Simulation summary

1. LaDyO3 in Ia-3, statistically disordered mixed crystal: HSE06 (remark: 4f levels left out) theoretical band gap 5.08 eV
2. CuAlTeSe in I-42d, random alloy: HSE06 theoretical band gap 2.06 eV
3. BiSbTe3 in R-3m, statistically disordered mixed crystal: HSE06 theoretical band gap 0.62 eV
4. Bi1 O3 Sr1 in C2/m: r2SCAN theoretical band gap 0.61 eV
5. Tl1 Yb1 in Pm-3m: r2SCAN theoretical band gap 0.00 eV
6. Hf0.741Zr0.259Se2 in P-3m1, statistically disordered mixed crystal: HSE06 theoretical band gap 1.09 eV
7. Sc2Ge1.5Si0.5O7 in C2/m, statistically disordered mixed crystal: HSE06 theoretical band gap 6.48 eV
8. Ni0.75Co0.25O in Fm-3m, statistically disordered mixed crystal: HSE06 theoretical band gap 3.95 eV
9. Ge0.933Zn0.067Te in R3m, statistically disordered mixed crystal: HSE06 theoretical band gap 0.87 eV
10. MgAu2F12 in P-4m2: r2SCAN+rVV10 theoretical band gap 1.95 eV
11. Mo0.361W0.639Se2 in P6_3/mmc, statistically disordered mixed crystal: HSE06 theoretical band gap 1.45 eV
12. In2 O9 Sc4 in P-3c1: r2SCAN theoretical band gap 4.44 eV